Calculated properties

MnSe (P4/nmm) | LDA | density of states within about 0.2 eV of the Fermi level 0.712 states/eV per atom | mean Fermi velocity 2.432 10⁵ m/s | spin polarisation near the Fermi level 8.47 % | largest spin moment on one atom 1.235 μB
Al2Cu (P-3m1), +1% biaxial strain in the (0001) plane | WC | density of states within about 0.2 eV of the Fermi level 0.234 states/eV per atom | mean Fermi velocity 10.22 10⁵ m/s | mean in-plane stress, positive in tension 1.765 GPa
BaSrNb2O6 (P4/mmm), lattice fixed to that of BaSrRu2O6 | RPBE (remark: doubtful) | density of states within about 0.2 eV of the Fermi level 0.238 states/eV per atom
AlB2-type HfB2 (P6/mmm) | GGA-PBEsol | density of states within about 0.2 eV of the Fermi level 0.096 states/eV per atom
NiAs-type MoN | r²SCAN | density of states within about 0.2 eV of the Fermi level 0.457 states/eV per atom | mean Fermi velocity 7.110 10⁵ m/s
Pt2Pd2GeSi3 (Pm) | GGA-PBEsol | density of states within about 0.2 eV of the Fermi level 0.246 states/eV per atom
NbN (P63mc) | optB86b-vdW | density of states within about 0.2 eV of the Fermi level 0.292 states/eV per atom | mean Fermi velocity 3.197 10⁵ m/s
ordered Ni2In0.5Ga0.5 (P-6m2) | LDA (remark: doubtful) | density of states within about 0.2 eV of the Fermi level 0.511 states/eV per atom